DFT results

Q: What does PBEsol give for CaBAsO5 in #152?
A: The formation energy from the elements is -2.26 eV per atom.

Task: estimate the PET-MAD-S 1.6 (machine-learned potential) result for TlAuSe in #63.
Answer: formation energy from the elements -0.32 eV per atom

Q: What does PBEsol give for α-MoGe2?
A: The formation energy from the elements is -0.25 eV per atom.

Task: estimate the r2SCAN+rVV10 result for SnW3Se5Te3 in #156.
Answer: formation energy from the elements -0.10 eV per atom